At the rev-vdW-DF2 level, the band of the antisymmetric deformation of CH3 bonded to N (12 modes per cell) at the reacting site after the step N-H* + Hf(NMe2)4 → N-Hf(NMe2)3* + HNMe2 on β-Si3N4(0001) with 6.0 NH2 and 6.0 NH per nm² (1.5 nm² cell) (remark: not checked against measurements; the product may have lower forms) shows an infrared intensity I_⊥ (per cell, field perpendicular to the surface plane) of 23 km/mol.
At the r²SCAN+rVV10 level, titanium-doped Hf0.5Zr0.5O2, monoclinic P21/c polymorph, 18.8% cation-site doping (σ = 0, single SQS configuration, Hf13Zr13Ti6O64) shows a Q_Bader(Ti), mean of 2.34 e, a Q_Bader(Hf), mean of 2.72 e, a Q_Bader(Zr), mean of 2.68 e and a Q_Bader(O), mean of -1.32 e.
According to r²SCAN+rVV10//rev-vdW-DF2, the surface reaction WHO2Cl(ads) + H(ads) → WO2Cl(ads) + H2(ads) on W(110) (remark: the same calculation in rev-vdW-DF2 missed its lab check; probably too high; only an estimate, as no saddle converged) has an energy barrier measured from the isolated adsorbed reactants of 1.75 eV.
At the B2GP-PLYP-D3(BJ)//ωB97X-D3(BJ) level, the gas-phase dissociative ionization e⁻ + AlH(SMe) → Al(SMe) + H⁺ + 2 e⁻ (remark: not checked against measurements) shows a reaction threshold energy from thermochemistry at 0 K of 15.35 eV.
At the B3LYP-D4/C-PCM level, the sixth transition state in the aqueous cleavage of the Si-N bond of Si(NH2)3-NHSiH3 (a cluster model of silicon nitride) by acetic acid (3 further explicit waters, etchant at 1 mol/L, associative path; at this point: Si-N breaks) shows a d(Si–N) for the bond to the leaving group of 2.628 angstrom and a magnitude of the imaginary vibrational frequency of 96 cm-1.
At the r²SCAN on r²SCAN+rVV10 geometries level, a free-standing (100) film of 4 cation layers cut from polar orthorhombic (Pca21) HfO2 (polar axis c, in-plane lattice relaxed, with areas as cut, bare) (remark: not checked against measurements; the film left that phase as it relaxed, and what it became depends on the search) shows a slab energy in excess of the bulk crystal divided by the total area of both surfaces of 1.153 J/m^2, an energy with respect to the bulk monoclinic (P21/c) phase of 516.0 meV per cation and an absolute value of the vacuum-level discontinuity across the film of 0.00 eV.
According to HSE06 on r²SCAN geometries, an O atom (bonded to 3 In and 1 Ga at 1.83 to 2.23 Å) in amorphous In-Ga-Zn oxide (In:Ga:Zn = 3:1:2) (defect-free, quenched sample 3) (remark: such values missed their lab check; a learned potential made the glass) has an oxygen-17 quadrupolar coupling C_Q of 2.26 MHz.
According to rev-vdW-DF2, atomic Cl adsorbed on Mo(111) has a shortest Cl–Mo bond length between adsorbate and surface of 2.49 angstrom.
According to r²SCAN with HSE06 band edges, the Ru(Hf) defect in hafnon (HfSiO4) (remark: less sure for a partly filled d or f shell; the host's gap may be too narrow) has a (2+/1+) level relative to the valence band maximum of 0.71 eV, a (2+/1+) level's depth below the conduction band minimum of 6.54 eV, a (1+/0) level relative to the valence band maximum of 1.74 eV, a (1+/0) level's depth below the conduction band minimum of 5.50 eV, a (0/1-) level relative to the valence band maximum of 2.95 eV and a (0/1-) level's depth below the conduction band minimum of 4.30 eV.
At the r²SCAN+rVV10 level, interstitial Co in h-BN (P63/mmc) shows a Bader charge of the Co atom in charge state +1 of 0.78 e, a Bader charge of the Co atom in charge state 0 of 0.44 e and a Bader charge of the Co atom in charge state -1 of 0.13 e.
According to PBEsol on rescaled r²SCAN geometries, a free-standing 1.07 nm thick (0001) film of Ru (P63/mmc) (5 atomic layers, with 7.9 Cl atoms/nm² adsorbed in an ordered layer on the top face) (remark: this method missed its lab check on elements' work functions) has an average work function of the top and bottom surfaces of 5.02 eV.
According to HSE06 ΔSCF on r²SCAN+rVV10 geometries, a Ti atom (bonded to 4 N, and to O of the surface) of intact adsorbed Ti(NMe2)4 on pristine surface of amorphous InGaZnO4 (0.86 nm⁻² coverage) (remark: not checked against measurements; one small patch, and a learned potential made the glass; at best metastable, as a reacted form is lower; less sure for a transition metal in a compound) has a core-level Ti 2p3/2 binding-energy shift (relative to Ti bonded to 4 N in gaseous Ti(NMe2)4) of 1.60 eV.
At the ωB97M-V//ωB97X-D3(BJ) level, gaseous AsMe2⁺ (cation of: dimethylarsenic) shows a spin multiplicity of the lowest electronic state of 1.
According to ωB97M-V//r²SCAN+rVV10, the etch step (*O)3Si(OH) + H2O(g) + H2O(g) → (*O)2Si(OH)2 + *OH + H2O(g) (H2O breaking the Si-O back bond, with a second H2O as the proton's relay) on silanol-terminated alpha-cristobalite SiO2 (101) surface, 4.9 OH nm⁻², all single silanols (A = 1.63 nm² per surface cell) (remark: r2SCAN+rVV10 missed its lab check on barriers; a higher saddle may lie on the way) has an activation energy from the adsorbed state of 1.79 eV, a transition-state energy vs. reactants at infinite separation of 0.42 eV and a backward barrier from the adsorbed product state of 0.42 eV.
At the RPBE//rev-vdW-DF2 level, the reaction Ru(EtCp)2(g) + SiCl4(g) + H2(g) → RuSi(s) + 2 cyclo[C(CHCH3)CHCHCHCH](g) + 4 HCl(g) (remark: this method missed its lab check, putting depositions too far uphill) shows an E_elec(products) − E_elec(reactants) of 3.61 eV, a free energy of reaction, ΔG_r, at 200 °C and a partial pressure of 1 bar for each gas of 0.88 eV, a free energy of reaction, ΔG_r, at 300 °C and a partial pressure of 1 bar for each gas of 0.37 eV and a free energy of reaction, ΔG_r, at 400 °C and a partial pressure of 1 bar for each gas of -0.13 eV.
At the DFT-r2SCAN level, interstitial Si (Si(i)) diffusion in Ti (P63/mmc) shows a m_Si, lowest-energy state of 0.0 μB, a ground-state relaxation volume of 18.3 Å3 and a shortest Si-Ti distance in the lowest-energy state of 2.34 angstrom.